Simulation summary

- Pd$_4$Fe$_{10}$CrV in Cmmm: DFT-r2SCAN (remark: doubtful: it includes the strain energy of another functional's geometry) ΔH$_{mix}$ relative to CrFe$_5$Pd$_2$ (I4/mmm) and VFe$_5$Pd$_2$ (I4/mmm) -5.489 meV atom⁻¹